Computed values

Task: estimate the DFT-r2SCAN result for a single N-for-O substitution in amorphous-phase InGaZnO₄ (q = 0, bond distances in Å: N-Ga 1.87, N-Ga 1.89, N-Zn 1.93) (remark: a learned potential made the glass).
Answer: Bader charge on that N atom -1.16 e

Q: What does DFT-r2SCAN give for N on O's site in amorphous Ga-Zn oxide (Ga:Zn = 5:1) (charge 0, with N bonded to Ga at 1.89 Å, Ga at 1.95 Å, Ga at 1.98 Å) (remark: a learned potential made the glass)?
A: The Bader charge on that N atom is -1.18 e.